Calculations on SrAl$_2$O(BO$_3$)$_2$ [No. 155] with DFT (r2SCAN) (remark: without LO-TO splitting) yield a maximum zone-center phonon frequency (no LO-TO splitting) of 1289 cm^-1.

With r²SCAN with spin–orbit coupling, we obtain for electron carriers in Zn$_3$GeF$_8$ [No. 8] a peak relaxation-time-normalized power factor at 300 K of 12 ×10¹⁰ W/(m K² s), a peak relaxation-time-normalized power factor at 600 K of 24 ×10¹⁰ W/(m K² s) and a peak relaxation-time-normalized power factor at 900 K of 31 ×10¹⁰ W/(m K² s).

With DFT (r2SCAN), we obtain for Mg$_2$Ge$_3$O$_8$ [No. 12] (remark: without LO-TO splitting) a maximum zone-center phonon frequency (no LO-TO splitting) of 770 cm^-1.

With r²SCAN+U, we obtain for BaNi2(PO4)2 [R-3] (at 300 K) a cutoff frequency for 50% of the phonon heat transport in 100 nm grains of 97 cm^-1 and a cutoff frequency for 90% of the phonon heat transport in 100 nm grains of 243 cm^-1.